Simulation summary

N substituting for O at the (101) twin boundary in monoclinic HfO2, charge -1, one solute atom per 0.82 nm² | GGA-PBEsol (remark: not checked against measurements; no finite-size charge correction) | energy of the solute at its most stable segregation site minus that on a substitutional site in bulk HfO2 -0.17 eV